Calculated properties

TiHfCs<sub>4</sub>Cl<sub>12</sub> (R-3m) was studied in PET-OMat-S (machine-learned potential), where its volume per atom equals 33.7 Å³ per atom.
Within r2SCAN+D3(BJ), Mo<sub>3</sub>WS<sub>6</sub>Te<sub>2</sub> (Imm2) (-3% isotropic strain within the (010) plane) is found to have a volume per atom of 19.1 Å³ per atom.